Simulation summary

With HSE06+D3(BJ), we obtain for the point defect Sn_Sb (next to 6 Se) in ScSbSe₂Te (space group P1) (1 in every 6 substituted) a calculated highest occupied to lowest unoccupied eigenvalue gap of 0.000 eV.